compound & symmetry & method & heat of formation [eV/atom] \\
\hline
orthorhombic SrCaMg4Pt2 & Amm2, No. 38 & DFT-r2SCAN & -0.65 \\
monoclinic NaFeTi3O8 & Cm, No. 8 & r2SCAN+U & -2.86 \\
tetragonal ErCu2Si2 & I4/mmm, No. 139 & DFT-r2SCAN & -0.63 \\
monoclinic Cs2Na3InO4 & P2_1/c, No. 14 & DFT-r2SCAN & -1.53 \\
hexagonal LaPdBi & P6_3mc, No. 186 & r2SCAN+rVV10 & -1.05 \\
orthorhombic Sr3Au4In4 & Immm, No. 71 & DFT-r2SCAN & -0.70 \\
tetragonal HfMnSi & P4/nmm, No. 129 & DFT-r2SCAN & -0.68 \\
tetragonal Ni15CuSb4 & P4/mmm, No. 123 & DFT-r2SCAN & -0.07 \\